First-principles data

Compound; Symmetry; Case; Theory; Remark; Result
a Si dangling bond (backed by two Si and one O) near the interface of HfSiO4 on Si(001); -; 0.6 Å into the Si from interface 2, the lower (001) face of Si against HfSiO4, total charge 0, reaction: Si-F + H2O → Si-OH + HF; r2SCAN; "one path at one site in one model; not checked against measurements"; "E_rel of the initial state (ref. charge-neutral passivated site alone and free H2O) -0.75 eV; transition state (TS) energy with the non-interacting neutral passivated defect and H2O gas molecule as the reference 1.20 eV; EFS relative to isolated neutral passivated site + H2O(g) 0.17 eV"
amorphous InGaO_x (In/Ga = 2/1); -; "O atom (neighbours Ga at 1.92 Å (which has 4 O), In at 2.23 Å (6 O), In at 2.27 Å (5 O), In at 2.40 Å (6 O); 2.77 Å from the defect) at an O vacancy holding one H (charge +1; as H on metal; the missing O was bonded to 1 In and 2 Ga; nearest metals Ga at 1.9 Å, Ga at 2.5 Å, In at 2.6 Å, In at 2.9 Å and Ga at 3.6 Å)"; r2SCAN; "such values missed their lab check; a learned potential made the glass; the sign means little, as η is near 1"; "¹⁷O NMR quadrupolar coupling parameter C_Q -3.03 MHz; electric field gradient asymmetry parameter 0.90"
hydroxylated α-cristobalite SiO2(101) (single silanols, 4.9 OH/nm²); -; "band of the Hf-O stretch of O bonded to Hf and In (mixed with the bend of OH bonded to Si; one mode per cell) at the reacting site after the step In-O-H* + HfCl4 → In-O-HfCl3* + HCl (earlier: InMe3 binds at O-H and loses Me as CH4, then H2O replaces the grafted group's Me with OH, releasing CH4 (twice)), lateral cell size 1.6 nm²"; r2SCAN+rVV10; the product may have lower forms; "average interatomic distance in the bonds that stretch 1.860 Å; longitudinal interatomic force constant (Cartesian IFC) of the bond 29.8 eV/Å²; assigned motion's contribution to the vibrational band 33 %"
h-BN; P63/mmc; N on B's site, at the measured lattice, charge +1, spin 1/2, about D3h symmetry, nucleus: B with 3 N at 1.45 Å, 3.63 Å from the atom with the most spin, mean of 6 alike; HSE06; -; "CQ(¹¹B) 3.71 MHz; asymmetry parameter η 0.01; net spin within the atom's Voronoi cell 0.001 electrons"